First-principles data

## Cs2CaSe2 (space group Ibam)
HSEsol results
theoretical band-gap energy: 3.1 eV

## Sr3CrF8 (space group Immm)
r²SCAN+U results
theoretical band-gap energy: 3.6 eV

## Ag2CuF6 (space group P2/m)
r2SCAN meta-GGA results
density ρ: 5.10 g/cm3
energy relative to competing phases: 68 meV/atom
cohesive energy of the solid: 3.10 eV atom⁻¹

## HgReCl6(0001) slab (space group P-31c)
r²SCAN+rVV10 results
E_surf: 0.1 J/m²